Calculated properties

Crystal & Symmetry & Case & Theory & Energy of the first plasmon for the polarisation of highest conductivity or averaged over polarisations [eV] \\
\hline
Hg2Cd & P6/mmm, no. 191 & wavelength: 633, thickness: 10 & r2SCAN, for the best-conducting or the mean polarisation & 6.83 \\
Y2MgGa2 & P4/mbm, no. 127 & wavelength: 633, thickness: 10 & PBE, for the best-conducting or the mean polarisation & 12.67 \\
SrCaCu2O4 & Amm2 & - & r2SCAN, for the best-conducting or the mean polarisation & 2.79 \\
BaSrPt & Pnma, no. 62 & - & r2SCAN, for the best-conducting or the mean polarisation & 6.74 \\